## amorphous indium gallium oxide with an atomic In:Ga ratio of 1:1, O atom (bonded to 2 In and 1 Ga at 1.83 to 2.17 Å), melt-quench model no. 6, without defects
r2SCAN results
remark: such values missed their lab check; a learned potential made the glass
electric quadrupole coupling constant C_Q of the O-17 nucleus: 5.14 MHz
EFG asymmetry parameter η: 0.49

## the aqueous cleavage of the Si-C bond of Si(OH)3-CH3 (a cluster model of a low-k organosilicate) by water, no further explicit waters, etchant at 1 mol/L, direct path with no adduct
ωB97M-V/C-PCM//B3LYP-D4 results
remark: this method missed its lab check
Gibbs free energy of association of the separated reactants into the reactant complex at 25 °C: 7.8 kJ mol⁻¹
relative free energy of the transition state with respect to the separated reactants, Si-O forms, Si-C breaks and H transfers, 25 °C: 211.0 kJ mol⁻¹
ΔG of the product complex vs. separated reactants (25 °C): -80.8 kJ mol⁻¹

## the gas-phase oxidative addition Ir(hfac)(CO) + H2O → IrH(hfac)(OH)(CO), hfac: hexafluoroacetylacetonate
ωB97X-D3(BJ) results
reaction entropy change ΔS at 298 K and a pressure of 1 bar: -150.4 J/(mol K)
ΔZPE_rxn: 5.5 kJ mol⁻¹

## amorphous gallium zinc oxide with an atomic Ga:Zn ratio of 1:1, Ga atom (bonded to 4 O; 3.34 Å from the defect) at an O vacancy (charge +2; the missing O was bonded to 2 Ga and 1 Zn; nearest metals Ga at 2.7 Å, Ga at 3.2 Å, Ga at 3.3 Å, Zn at 3.4 Å and Ga at 3.5 Å)
r2SCAN results
remark: such values missed their lab check; a learned potential made the glass; includes a lasting rearrangement of the glass
C_Q(⁷¹Ga): 25.5 MHz
EFG asymmetry parameter η: 0.58

## gaseous ScCl2(OMe), name: dichloro(methoxo)scandium
G0W0@ωB97X-D3(BJ)//ωB97X-D3(BJ) results
remark: not checked against measurements
electron binding energy of occupied level 7, numbered downward from the highest with degenerate levels taken together: 16.1 eV
electron binding energy of occupied level 8, numbered downward from the highest with degenerate levels taken together: 22.5 eV
electron binding energy of occupied level 9, numbered downward from the highest with degenerate levels taken together: 23.9 eV
electron binding energy of occupied level 10, numbered downward from the highest with degenerate levels taken together: 30.7 eV

## clean β-Ga2O3(010) surface, reaction Ga(dmae)* + Hdmae(g) → Ga(dmae)2* + H* (on O) (dmae = 2-dimethylaminoethoxide) at a top Ga atom (originally bonded to 3 O), cell area 1.37 nm²
rev-vdW-DF2//r2SCAN+rVV10 results
remark: not checked against measurements; the surface is metastable, as it has a lower form
energy change on ligand uptake: -2.62 eV

## amorphous Si4O5N2 network, reaction Si-N + HCl → Si-Cl + H-N of one molecule with one Si-N bond, a single 1.73 Å bond taken as typical, Si under attack has 2 Si–O and 2 Si–N bonds, leaving N bridges 3 Si with angles of 123° and 125° to the attacked bond
PBE0-D3(BJ) on r2SCAN+rVV10 geometries results
remark: a learned potential made the glass; the attacked bond doesn't fully break; a higher saddle may lie on the way
computed supercell bandgap at the Γ point in the transition state: 6.01 eV

## Hf(NH3)I* dissociation to Hf(NH3)* + I* on the HfN(100) surface exposing both Hf and N
harmonic transition-state theory on rev-vdW-DF2 results
remark: this method missed its lab check on barriers; a lower minimum than the products' lies just after the saddle
log10 kb (s⁻¹ per site, unit coverages) at 300 °C: 13.1

## low-density a-SiO2, reaction Si-O + HCl → Si-Cl + H-O of one molecule with one Si-O bond, single typical site: bond length 1.63 Å, Si under attack with 4 O neighbors, departing O with 2 Si neighbors and a bond angle of 127°
rev-vdW-DF2 on r2SCAN+rVV10 geometries results
remark: not checked against measurements; the glass is a bond-switching model
pre-reactive complex energy relative to the separated reactants (free molecule and empty glass): -0.38 eV

## amorphous indium zinc oxide with an atomic In:Zn ratio of 2:1, O atom (bonded to 3 In and 1 Zn; 2.66 Å from the defect) at an O vacancy (charge 0; the missing O was bonded to 4 In; nearest metals In at 1.7 Å, In at 2.4 Å, In at 2.5 Å, In at 2.8 Å and Zn at 3.7 Å)
LAK on r2SCAN geometries results
remark: such values missed their lab check; a learned potential made the glass; includes a lasting rearrangement of the glass
electric quadrupole coupling constant C_Q of the O-17 nucleus: -2.23 MHz

## monoclinic zirconium(IV) oxide (P21/c), Ti–Si defect pair (Ti_Zr–Si_Zr), charge +1, spin 1/2, about C1 symmetry, nucleus: Ti with 6 O at 1.81 to 2.29 Å, part of the defect, 4.85 Å from the atom with the most spin
PBEsol on HSE06 geometries results
remark: not checked against measurements; a lower, rearranged state exists
⁴⁷Ti quadrupolar coupling constant: 32.2 MHz

## titanium disilicide (Fddd), Sb dissolved, chemical-potential range limited by precipitation of the pure elements or by vacancies forming spontaneously, without other compounds as competing phases
RPBE on r2SCAN geometries results
remark: the same calculation in r2SCAN missed its lab check
activation energy for Si-vacancy-mediated diffusion at equilibrium under Ti-rich conditions, referenced to the most stable site: 2.01 eV
equilibrium activation energy for diffusion by the Si vacancy mechanism, relative to its most stable site (Si-rich limit): 2.78 eV